r²SCAN run on α-quartz SiO2, defect pair of a substitutional C impurity at the Si site and a Si vacancy, defect charge of 0 (remark: such values missed their lab check) finished: initial-state O 1s core-level binding energy shift relative to the pristine crystal for an atom 3.4 Å from the defect center = 0.64 eV, O 1s binding energy shift from the defect-free crystal in the initial-state approximation, for one atom 3.6 Å from the defect centre (lower value of 2 site types at this distance) = 0.11 eV, initial-state chemical shift of the oxygen 1s binding energy, referenced to the perfect lattice, for the atom with the higher value of 2 distinct kinds lying 3.6 Å from the centre of the defect = 0.87 eV, initial-state O 1s core-level binding energy shift relative to the pristine crystal for an atom 3.7 Å from the defect center = 0.08 eV, initial-state O 1s core-level binding energy shift relative to the pristine crystal for an atom 3.8 Å from the defect center = 0.69 eV, initial-state O 1s core-level binding energy shift relative to the pristine crystal for an atom 3.9 Å from the defect center = -0.28 eV